DFT results

Formula	Symmetry	System	Theory	Remark	Most positive stable charge [e]
α-stannous oxide	P4/nmm, no. 129	Mo<sub>i</sub> center	HSE06 hybrid DFT	a lower state may be missing; a charge may not be stable; this method missed its lab check	2